Computed values

crystal & symmetry & theory & volume [Å3/atom] \\
\hline
YScHf2Ag2 & P-1 & DFT-PBEsol & 21.2 \\